Calculated properties

Q: What does SOGGA give for Ni3PdPtFe5 (space group Amm2, #38)?
A: The density of electronic states g(E) within roughly 0.2 eV on either side of the Fermi level is 0.621 states/eV per atom, the spin polarisation near the Fermi level is -42.17 % and the highest spin magnetic moment among all atomic sites is 2.783 μB.